[DFT-PBEsol] alpha-Ti (P6_3/mmc), -1.5% equibiaxial strain in (0001): lattice strain perpendicular to the (0001) planes = 1.260 %
[DFT-PBEsol] ZnMgO2 (P-6m2), -1% equibiaxial strain in (0001): lattice strain perpendicular to the (0001) planes = 0.931 %
[DFT-PBEsol] GaInN2 (P3m1), -2% equibiaxial strain in (0001): lattice strain perpendicular to the (0001) planes = 1.204 %
[DFT-PBEsol] 3R-InAgO2, +4.5% equibiaxial strain in (0001): lattice strain perpendicular to the (0001) planes = -2.523 %
[PBE+D3(BJ)] brucite MgH2O2 (P-3m1), +1% biaxial strain in the (0001) plane: lattice strain perpendicular to the (0001) planes = -0.367 %
[DFT-r2SCAN] rhombohedral GeTe, -1.6% equibiaxial strain in (0001): lattice strain perpendicular to the (0001) planes = 2.054 %
[DFT-PBEsol] AuLuGe (P6_3mc), +3% equibiaxial strain in (0001): lattice strain perpendicular to the (0001) planes = -2.110 %
[DFT-PBEsol] YAlN2 (P3m1), -1.5% biaxial strain in the (0001) plane: lattice strain perpendicular to the (0001) planes = 1.595 %